Calculated properties

1. PbSiAs2 (space group I-42d, tetragonal): MS-B86bl volume 25 Å³/atom
2. AlGaP2O8 (space group Cm, monoclinic): DFT-r2SCAN formation energy -2.2 eV/atom
3. InGaBSb3 (space group Imm2, orthorhombic): PET-MAD-S 1.6 (machine-learned potential) formation energy 0.1 eV/atom
4. GaAl2P3 (space group P3m1), at 2 GPa: DFT-PBEsol (remark: without LO-TO splitting) highest zone-center phonon frequency 453 cm-1
5. Sn2PbSi5 (space group Cm, monoclinic): DFT-HSE06 theoretical band gap 0.4 eV
6. niobium monoxide (space group Pm-3m, cubic), -0.5% uniaxial strain along [111]: LAK theoretical band gap 0.0 eV; vs experiment: unstrained NbO (NaCl type, Pm-3m): band gap = 0 eV (a metal, no gap)
7. ZrIr2Zn (space group P4/mmm, tetragonal), -0.75% biaxial strain in the (110) plane: DFT-HSE06 lowest optical phonon at the zone centre (negative if imaginary) 133.3 cm⁻¹
8. SrAg2PbGe (space group Imm2, orthorhombic): DFT-PBEsol volume 24 Å³/atom
9. SnSTe (space group C2/m, monoclinic): r²SCAN+rVV10 lowest optical phonon at the zone centre (negative if imaginary) 60.45 cm⁻¹
10. GaBP2 (space group P-4m2, tetragonal), -0.8% uniaxial strain along [100]: DFT-PBEsol volume 15 Å³/atom
11. Li2V2Se5S (space group P1, triclinic): DFT-PBEsol (remark: doubtful: it relaxed to a cell whose proportions differ from the given one's by over 8%) volume 24 Å³/atom
12. ScInAl2N4 (space group P-4m2, tetragonal), +1.2% biaxial strain in the (100) plane: DFT-PBEsol theoretical smallest direct gap 1.852 eV